Simulation summary

* CaZnHf2N4 (calcium zinc hafnium nitride) in No. 63, calcium-site scandium (Sc_Ca), 1 out of 4: SG4 (remark: doubtful: it includes the strain energy of another functional's geometry) substitution energy -0.34 eV
* Al6Ge5 (aluminum germanide) in No. 167, germanium-site gallium (Ga_Ge) (6-fold site), 1 out of 30: BEEF-vdW (remark: doubtful: it includes the strain energy of another functional's geometry) substitution energy 0.31 eV
* intermetallic NbRh2Al3 in No. 123, aluminum-site mercury (Hg_Al) (8-fold site), 1 out of 12: HSE06 substitution energy 3.23 eV
* magnesium aluminum oxide spinel, aluminum-site indium (In_Al), 1 out of 16: PBEsol substitution energy 4.49 eV
* CaCu4P2 in R-3m, O substituting for P, 1 in 8: r2SCAN+rVV10 substitution energy -1.11 eV
* fcc palladium, lithium substitutional (Li_Pd), 1 out of 27: r2SCAN-L (remark: doubtful: it includes the strain energy of another functional's geometry) substitution energy -1.14 eV
* Cd2O6SbY in No. 146, antimony-site phosphorus (P_Sb), 1 out of 4: r2SCAN+D3(BJ)-ATM substitution energy -0.36 eV
* ordered NbAs0.5P0.5 in No. 7, niobium-site hafnium (Hf_Nb) (next to 1 As and 5 P), 1 out of 16: PET-OMat-S (machine-learned potential) substitution energy -0.50 eV